As measured, SnSe2 (P-3m1) has a band gap of 1.03 eV. HSE06+D3(BJ) gives tin selenide (SnSe₂) [R-3m, #166] a calculated electronic band gap of 0.99 eV.

MN12-SX gives 2H-WTe2 [P63/mmc] a calculated minimum direct band gap of 1.347 eV and a median optical transition energy E_med of 4.023 eV.

PBEsol+SOC gives strontium rhodium oxide (SrRh₂O₆) [P-31m, #162] a N(E) within ~0.2 eV of E_F of 0.769 states/eV per atom, a maximum atom-resolved spin moment of 0.519 μB and a maximum on-site orbital magnetic moment (absolute value) of 0.010 μB.

SevenNet-l3i5 (machine-learned potential) predicts that intermetallic MnRu₂Co [I4/mmm, #139] (remark: not the ground state) has a volume of 12.5 Å3/atom.